{"formula": "TiSi2", "sg": "Fddd", "case": "F migration by the interstitial mechanism, with a the shortest axis and c the longest, in the fastest direction, along [100]", "xc": "PBEsol + harmonic transition-state theory on rescaled r2SCAN geometries and vibrations", "remark": "not checked against measurements; most of the impurity would be trapped at vacancies, so a measured diffusivity would be lower", "log10 of the diffusivity in m²/s (100 °C)": -10.7, "log10 of the diffusivity in m²/s (400 °C)": -9.0, "log10 of the diffusivity in m²/s (800 °C)": -8.1, "activation energy of diffusion (Arrhenius slope at 400 °C) [eV]": 0.32, "log10 of the diffusion prefactor D0 in m²/s (400 °C)": -6.6}
{"formula": "N vacancy in the near-interface region of a SiO2/Si3N4 heterostructure", "case": "layer: amorphous Si3N4, distance from interface 1: 3.1 Å, bonded atoms: 3 Si", "xc": "HISS", "remark": "one site in one model; the same calculation in HSE06 missed its lab check", "effective correlation energy U (charge +2) [eV]": -0.22, "effective correlation energy U (charge +1) [eV]": 1.64, "effective correlation energy U (charge 0) [eV]": 0.96}
{"formula": "Hf0.5Zr0.5O2:Ce (Pca2₁, Ce on 6.25% of cation sites)", "case": "(111)-oriented film at +2% epitaxial strain, biaxial, one Hf15Zr15Ce2O64 special quasirandom structure, uniform switching through the t-phase", "xc": "r2SCAN meta-GGA", "remark": "the same calculation in r2SCAN+rVV10 missed its lab check; the tetragonal structure is distorted; real films switch at far lower fields", "intrinsic coercive field from the path's steepest slope (forward) [MV/cm]": 8.5, "intrinsic coercive field from the path's steepest slope (backward) [MV/cm]": 7.7}
{"formula": "magnesium monoxide (MgO)", "case": "C_Mg, charge state +2, off-center C, free-carrier scattering neglected", "xc": "PBEsol (partly with r2SCAN force constants) + T-matrix and Boltzmann transport", "remark": "the same calculation in r2SCAN missed its lab check on dopants that give free carriers; the defect's scattering is probably a little low", "threshold defect concentration (lowering the lattice thermal conductivity at 300 K by 10%) [cm⁻³]": 1.7e+19, "threshold defect concentration (lowering the lattice thermal conductivity at 300 K by 50%) [cm⁻³]": 2.3e+20}